DFT results

| crystal | symmetry | case | method | surface energy σ [J/m²] |
|---|---|---|---|---|
| pyrite CoS2 (1 1 0) | - | - | r²SCAN | 0.9 |
| Ba7HfTa8O16N8 | Pmm2 | (010) surface | r²SCAN | 1.4 |